Simulation summary

Zr2CN in Fmmm, no. 69; SCAN; density of states N(E) averaged over approximately E_F ± 0.4 eV 0.219 states/eV per atom